Crystal	Space group	Case	Method	Result	lab value
TaSnS4	P2/m	sheet, 2 layers	rev-vdW-DF2	density of states N(E) averaged over approximately EF ± 0.2 eV 0.397 states/eV per atom	-
(100)-oriented tetragonal strontium titanium trioxide surface	-	11.0 Å film	PBEsol	EA 3.77 eV	SrTiO3 (Pm-3m): electron affinity 3.9 eV